First-principles data

ScAgTlCl6 (space group C2, monoclinic) | r²SCAN+rVV10 | distance to the next valence band of its spin 0.09 eV